DFT results

ordered Ga0.5Al0.5N (space group P3m1, No. 156), -3.6% biaxial strain in the (0001) plane / PET-OMat-S (machine-learned potential) / strain-induced change in total energy 42.16 meV atom⁻¹ / ⟨σ∥⟩ (tension positive) -17.70 GPa